First-principles data

PBE0-D3(BJ)//ωB97X-D3(BJ) predicts that the gas-phase dissociative electron attachment e⁻ + 1,3,5-C6H3F3 → C6H2F3⁻ (SMILES Fc1[c]c(F)cc(F)c1) + H (parent molecule: 1,3,5-trifluorobenzene) (remark: not checked against measurements) has a thermochemical threshold energy at 0 K of 2.50 eV.